According to r2SCAN+rVV10, HfSi2C3 [P3m1] has a formation energy of 0.49 eV atom⁻¹.